DFT results

r2SCAN predicts that the (100) face of AlAg7 (I4/mmm) (film 4.0 angstroms in thickness) has an average nearest-neighbor distance of 2.747 Å, a film thickness measured between the outermost atomic centers of 2.677 Å and a minimum interatomic distance of 2.674 Å.